Task: estimate the DFT-r2SCAN result for monoclinic Na(NH3)BH4 (Cc).
Answer: average volume per atom 9.7 Å^3/atom